r2SCAN predicts that the (332) face of Zr-Cu-Al compound Zr$_4$CuAl (I422, tetragonal) has a surface formation energy of 1.8 J/m².
r2SCAN gives the Ag1 As1 Cu2 Te4(114) surface (I-42m, tetragonal) a surface formation energy of 0.3 J/m².
r2SCAN+rVV10 predicts that the (112) face of beryllium cadmium tin antimonide BeCdSn$_2$Sb$_4$ (I-42m, tetragonal) has a surface formation energy of 0.7 J/m².
r2SCAN gives the (10-10) face of Ba-Sn compound BaSn$_3$ (P6$_3$/mmc, hexagonal) a surface formation energy of 0.4 J/m².
r2SCAN+rVV10 predicts that the (120) face of titanium molybdenum telluride Ti$_4$MoTe$_4$ (I4/m, tetragonal) has a surface formation energy of 0.5 J/m².
r2SCAN+rVV10 predicts that the (201) face of In-Sn compound In$_2$Sn (C2/m, monoclinic) has a surface formation energy of 0.5 J/m².
r2SCAN predicts that the (10-14) surface of CuPt-ordered InGaAs2 (R3m) has a surface formation energy of 0.8 J/m².
r2SCAN+rVV10 predicts that the (112) surface of Ho3Ga4 (Immm) has a surface formation energy of 1.4 J/m².
r2SCAN gives the (01-12) face of lithium osmium hydride Li$_4$OsH$_6$ (R-3c, rhombohedral) a surface formation energy of 0.7 J/m².
r2SCAN gives the Al2 Cu2 S1 Se3(110) surface (C2, monoclinic) a surface formation energy of 0.5 J/m².
r2SCAN gives the chalcopyrite CuGaSe$_2$(110) surface a surface formation energy of 0.4 J/m².
r2SCAN predicts that the (321) surface of Sr3Ni4In4 (I-43m) (no spin) has a surface formation energy of 0.9 J/m².